According to hybrid DFT (HSE06), a (100) film of PdAu4In (about 9 Å thick (on the ordered crystal's own axes), with Ni for the outermost Au) (remark: doubtful) has a workfunction of 4.13 eV. According to DFT (r2SCAN), a silicon atom occupying a gallium lattice site (SiGa) in trigonal As4GaIn5P2 (P3m1) (1 in 4) (remark: doubtful: the moment doesn't fit the electron count, so bands are partly filled on this k-mesh) has a M_tot per cell of 0.556 Bohr magnetons and a maximum spin magnetic moment on a single atom of 0.095 Bohr magnetons.